At the r²SCAN level, Te substituting for O (2-fold site) in pyrochlore Ge2In2O7 (1/28 substitution) shows a unit cell dimension a of 9.954 angstrom, an average distance from the dopant site to its 2 nearest neighbors of 2.436 angstrom and an atomic volume change ΔΩ/Ω0 of 6.601 %.

According to r²SCAN, Li substituting for Ni (site 1 of 2) in trilayer nickelate La4Ni3O8 (1/6 substitution) has a unit cell dimension a of 3.958 angstrom, a c-axis lattice parameter of 26.13 angstrom, an average distance from the dopant site to its 4 nearest neighbors of 2.061 angstrom and an atomic volume change ΔΩ/Ω0 of 0.686 %.

According to r²SCAN, AgGaInLa (space group F-43m) has a unit cell dimension a of 7.188 angstrom.

At the GGA-PBEsol level, Bi2CaMn2 (space group P2_1/m) (remark: not the ground state) shows a unit cell dimension a of 7.535 angstrom, a b-axis length of 4.056 angstrom, a c-axis lattice parameter of 7.732 angstrom, a calculated density of 8.029 g/cm^3, a mean nearest-neighbor separation of 2.824 angstrom and a cell angle beta (conventional cell) of 96.24 degrees.

According to r²SCAN, Hf substituting for Sc in In2N4ScY (space group C2/m) (1/4 substitution) has a unit cell dimension a of 21.57 angstrom, a b-axis length of 3.321 angstrom, a c-axis lattice parameter of 5.764 angstrom, an average distance from the dopant site to its 6 nearest neighbors of 2.270 angstrom and an atomic volume change ΔΩ/Ω0 of 0.081 %.

At the r²SCAN level, IrRh3 (space group Pmmm) shows a unit cell dimension a of 2.693 angstrom, a b-axis length of 3.812 angstrom, a c-axis lattice parameter of 5.388 angstrom, a calculated density of 15.04 g/cm^3, a mean nearest-neighbor separation of 2.684 angstrom and a shortest nearest-neighbor distance of 2.676 angstrom.

At the r²SCAN level, Sn substituting for Cu in cuprite (Cu2O) (1/16 substitution) shows a unit cell dimension a of 4.324 angstrom, an average distance from the dopant site to its 2 nearest neighbors of 2.280 angstrom and an atomic volume change ΔΩ/Ω0 of 4.599 %.

At the r²SCAN level, AuCoCu4Sn6 (space group C2/m) shows a unit cell dimension a of 12.54 angstrom, a b-axis length of 4.119 angstrom, a c-axis lattice parameter of 8.764 angstrom, a calculated density of 8.965 g/cm^3, a mean nearest-neighbor separation of 2.549 angstrom and a cell angle beta (conventional cell) of 90.58 degrees.